Simulation summary

Cu₃SiO₄ in #85 / r2SCAN+U+rVV10 / D_calc: 4.94 g/cc / energy relative to the most stable decomposition products: 125 meV per atom
Li₂MnH₄ in #65 / r²SCAN / D_calc: 1.78 g/cc / energy relative to the most stable decomposition products: 47 meV per atom / cohesive energy: 2.49 eV/atom
LaMnSi in #129 / r²SCAN / D_calc: 5.54 g/cc / energy relative to the most stable decomposition products: -43 meV per atom / cohesive energy: 4.55 eV/atom
ZnNi9O10 in P-1 / HSE06 / D_calc: 6.83 g/cc / energy relative to the most stable decomposition products: 16 meV per atom